{"compound": "RbHgSbSe3", "space_group": "No. 14", "method": "r2SCAN+rVV10 shifted to the HSE06 gap", "refractive index at long wavelengths": 2.67, "electronic permittivity": 7.14, "refractive index at 589 nm": 3.04, "birefringence at long wavelengths": 0.302, "birefringence at 589 nm": 0.451, "onset of direct absorption at 1 per μm [eV]": 2.32}